Computed values

BiNb₂O₆ (#12)
functional: r2SCAN
V_zz at the Bi nucleus: 18.7 ×10²¹ V/m²
(V_xx − V_yy)/V_zz at the Bi site: 0.42
unsigned quadrupole coupling constant (QCC) of Bi: 190 MHz
max. NQR freq. (Bi): 31.3 MHz
V_zz at the Nb nucleus: 4.76 ×10²¹ V/m²
(V_xx − V_yy)/V_zz at the Nb site: 0.12

BaBiNO₅ (#8)
functional: r2SCAN
V_zz at the Ba nucleus: 4.12 ×10²¹ V/m²
(V_xx − V_yy)/V_zz at the Ba site: 0.95
unsigned quadrupole coupling constant (QCC) of Ba: 23.5 MHz
max. NQR freq. (Ba): 13.4 MHz
V_zz at the Bi nucleus: -40.0 ×10²¹ V/m²
(V_xx − V_yy)/V_zz at the Bi site: 0.40

LaPdSnGe (Cmcm)
functional: r2SCAN
V_zz at the Ge nucleus: -9.62 ×10²¹ V/m²
(V_xx − V_yy)/V_zz at the Ge site: 0.05
unsigned quadrupole coupling constant (QCC) of Ge: 45.6 MHz
max. NQR freq. (Ge): 7.60 MHz

BaS₁₆Ta₁₂ (#8)
functional: r2SCAN
V_zz at the Ba nucleus: 12.8 ×10²¹ V/m²
(V_xx − V_yy)/V_zz at the Ba site: 0.01
unsigned quadrupole coupling constant (QCC) of Ba: 73.1 MHz
max. NQR freq. (Ba): 36.5 MHz

As₂NiO₇Zn (#14)
functional: r2SCAN+U
V_zz at the Zn nucleus: -2.84 ×10²¹ V/m²
(V_xx − V_yy)/V_zz at the Zn site: 0.76
unsigned quadrupole coupling constant (QCC) of Zn: 8.39 MHz
max. NQR freq. (Zn): 2.31 MHz
V_zz at the Ni nucleus: 6.68 ×10²¹ V/m²
(V_xx − V_yy)/V_zz at the Ni site: 0.28

LaMgRu (#64)
functional: r2SCAN
V_zz at the La nucleus: 26.8 ×10²¹ V/m²
(V_xx − V_yy)/V_zz at the La site: 0.59
unsigned quadrupole coupling constant (QCC) of La: 133 MHz
max. NQR freq. (La): 27.5 MHz
V_zz at the Mg nucleus: -2.95 ×10²¹ V/m²
(V_xx − V_yy)/V_zz at the Mg site: 0.47

CuFSe (#31)
functional: r2SCAN
V_zz at the F nucleus: -8.80 ×10²¹ V/m²
(V_xx − V_yy)/V_zz at the F site: 0.52

Cu₂SnZr₂ (#65)
functional: r2SCAN
V_zz at the Zr nucleus: -3.97 ×10²¹ V/m²
(V_xx − V_yy)/V_zz at the Zr site: 0.75
unsigned quadrupole coupling constant (QCC) of Zr: 16.9 MHz
max. NQR freq. (Zr): 4.66 MHz
V_zz at the Cu nucleus: -4.15 ×10²¹ V/m²
(V_xx − V_yy)/V_zz at the Cu site: 0.89

ZrCoGa (P-62m)
functional: r2SCAN
V_zz at the Zr nucleus: 3.02 ×10²¹ V/m²
(V_xx − V_yy)/V_zz at the Zr site: 0.29
unsigned quadrupole coupling constant (QCC) of Zr: 12.8 MHz
max. NQR freq. (Zr): 3.79 MHz
V_zz at the Ga nucleus: 3.70 ×10²¹ V/m²
(V_xx − V_yy)/V_zz at the Ga site: 0.32

Ba2Pd6SnGe (C2/m)
functional: r2SCAN
V_zz at the Ba nucleus: 3.85 ×10²¹ V/m²
(V_xx − V_yy)/V_zz at the Ba site: 0.42
unsigned quadrupole coupling constant (QCC) of Ba: 22.0 MHz
max. NQR freq. (Ba): 11.3 MHz
V_zz at the Sn nucleus: -18.2 ×10²¹ V/m²
(V_xx − V_yy)/V_zz at the Sn site: 0.08

C11H6ClO3P (P-1)
functional: r2SCAN+rVV10
V_zz at the P nucleus: -16.3 ×10²¹ V/m²
(V_xx − V_yy)/V_zz at the P site: 0.07
V_zz at the Cl nucleus: 22.1 ×10²¹ V/m²
(V_xx − V_yy)/V_zz at the Cl site: 0.06
unsigned quadrupole coupling constant (QCC) of Cl: 43.7 MHz
max. NQR freq. (Cl): 21.9 MHz

CrLaO₆SnSr (#7)
functional: r2SCAN+U
V_zz at the Sr nucleus: -4.86 ×10²¹ V/m²
(V_xx − V_yy)/V_zz at the Sr site: 0.44
unsigned quadrupole coupling constant (QCC) of Sr: 35.8 MHz
max. NQR freq. (Sr): 5.87 MHz
V_zz at the La nucleus: -10.9 ×10²¹ V/m²
(V_xx − V_yy)/V_zz at the La site: 0.33

ordered Ga₀.₅Al₀.₅Sb (#115)
functional: r2SCAN+rVV10
V_zz at the Ga nucleus: -0.018 ×10²¹ V/m²
(V_xx − V_yy)/V_zz at the Ga site: 0.00
unsigned quadrupole coupling constant (QCC) of Ga: 0.074 MHz
max. NQR freq. (Ga): 0.037 MHz
V_zz at the Al nucleus: 0.00 ×10²¹ V/m²
V_zz at the Sb nucleus: -6.55 ×10²¹ V/m²

As₂CaCoO₇ (#14)
functional: r2SCAN+U
V_zz at the Ca nucleus: 2.77 ×10²¹ V/m²
(V_xx − V_yy)/V_zz at the Ca site: 0.47
unsigned quadrupole coupling constant (QCC) of Ca: 2.74 MHz
max. NQR freq. (Ca): 0.573 MHz
V_zz at the Co nucleus: 7.56 ×10²¹ V/m²
(V_xx − V_yy)/V_zz at the Co site: 0.96

zinc succinate (#15)
functional: r2SCAN
V_zz at the Zn nucleus: 1.38 ×10²¹ V/m²
(V_xx − V_yy)/V_zz at the Zn site: 0.75
unsigned quadrupole coupling constant (QCC) of Zn: 4.08 MHz
max. NQR freq. (Zn): 1.13 MHz

CaGaNiSr (#160)
functional: r2SCAN+rVV10
V_zz at the Ga nucleus: 8.47 ×10²¹ V/m²
(V_xx − V_yy)/V_zz at the Ga site: 0.00
unsigned quadrupole coupling constant (QCC) of Ga: 35.0 MHz
max. NQR freq. (Ga): 17.5 MHz

Ga₅Rh (#63)
functional: r2SCAN
V_zz at the Rh nucleus: 3.18 ×10²¹ V/m²
(V_xx − V_yy)/V_zz at the Rh site: 0.31

HgRbTe₂Tl (#13)
functional: r2SCAN+rVV10
V_zz at the Te nucleus: 46.3 ×10²¹ V/m²
(V_xx − V_yy)/V_zz at the Te site: 0.37

Rb3Zn2F9 (R-3c)
functional: r2SCAN
V_zz at the Rb nucleus: 1.30 ×10²¹ V/m²
(V_xx − V_yy)/V_zz at the Rb site: 0.35
unsigned quadrupole coupling constant (QCC) of Rb: 4.20 MHz
max. NQR freq. (Rb): 2.14 MHz
V_zz at the Zn nucleus: -0.36 ×10²¹ V/m²
(V_xx − V_yy)/V_zz at the Zn site: 0.00

Ti3TcZn2 (P4/mmm)
functional: r2SCAN
V_zz at the Tc nucleus: 5.00 ×10²¹ V/m²
(V_xx − V_yy)/V_zz at the Tc site: 0.10
unsigned quadrupole coupling constant (QCC) of Tc: 15.6 MHz
max. NQR freq. (Tc): 2.60 MHz
V_zz at the Zn nucleus: -0.56 ×10²¹ V/m²
(V_xx − V_yy)/V_zz at the Zn site: 0.88

ordered Mg₀.₅Zn₁.₅Au (#71)
functional: r2SCAN
V_zz at the Mg nucleus: 1.43 ×10²¹ V/m²
(V_xx − V_yy)/V_zz at the Mg site: 0.29
unsigned quadrupole coupling constant (QCC) of Mg: 6.86 MHz
max. NQR freq. (Mg): 2.03 MHz

ClO₄Y₃ (#63)
functional: r2SCAN
V_zz at the Cl nucleus: -4.38 ×10²¹ V/m²
(V_xx − V_yy)/V_zz at the Cl site: 0.68
unsigned quadrupole coupling constant (QCC) of Cl: 8.65 MHz
max. NQR freq. (Cl): 4.64 MHz

Ag₂S₆ScZr₂ (#162)
functional: r2SCAN
V_zz at the Ag nucleus: -0.96 ×10²¹ V/m²
(V_xx − V_yy)/V_zz at the Ag site: 0.00
V_zz at the Sc nucleus: -0.74 ×10²¹ V/m²
(V_xx − V_yy)/V_zz at the Sc site: 0.00
unsigned quadrupole coupling constant (QCC) of Sc: 3.96 MHz
max. NQR freq. (Sc): 0.848 MHz

Ga₄LuTi₂ (#139)
functional: r2SCAN
V_zz at the Lu nucleus: 18.2 ×10²¹ V/m²
(V_xx − V_yy)/V_zz at the Lu site: 0.00
unsigned quadrupole coupling constant (QCC) of Lu: 1532 MHz
max. NQR freq. (Lu): 328 MHz
V_zz at the Ti nucleus: -2.60 ×10²¹ V/m²
(V_xx − V_yy)/V_zz at the Ti site: 0.00